Simulation summary

- BaLa2MgCo in No. 123: DFT-r2SCAN mean ε2 over 800–2500 nm (interband only, no Drude term) 36
- Co2PaUO8 in No. 119: r²SCAN+U on-site magnetic moment m_Pa 0.08 μB, on-site magnetic moment m_U -0.13 μB
- NiRe2O8·4H2O in No. 2: r²SCAN+U+rVV10 shortest O–H bond length 0.97 Å, shortest Re–O bond length 1.72 Å, shortest Ni–O bond length 2.03 Å
- Li(NH3)2Br in No. 15: DFT-HSE06 calculated minimum direct energy gap 5.58 eV, bandgap calculated with spin–orbit coupling (SOC) 5.40 eV